First-principles data

bare Cu(111) vs. amorphous Si3N4 (4.3 nm⁻² NH2, 4.3 nm⁻² NH), initial uptake of tetrakis(tert-butoxo)hafnium with no inhibitor, precursor pressure at the surface 10 Pa by transition-state theory on r2SCAN+rVV10 (no better than guessing on published processes) (remark: this method missed its lab check on sticking probabilities; first steps on ideal surfaces, not a film's selectivity; one patch of a glass that a learned potential made; the slab has a lower form; this approach missed its lab check on selectivity) => log10 uptake rate on Cu(111) minus log10 uptake rate on Si3N4 at 150 °C 0.0, log10 uptake rate on Cu(111) minus log10 uptake rate on Si3N4 at 250 °C 0.4